First-principles data

According to r²SCAN, one fluorine atom introduced into the amorphous Ru50Ta50 structure (in one cell, at the highest saddle of the easiest endless path, with nearby atoms Ta 2.07, Ta 2.08, Ru 2.18 Å away) (remark: a learned potential made the glass) has an imaginary vibrational frequency of F in the fixed host (lowest of three modes) of 107 cm⁻¹, a vibrational frequency of F in the fixed host (middle of three modes) of 348 cm⁻¹ and a vibrational frequency of F in the fixed host (highest of three modes) of 481 cm⁻¹.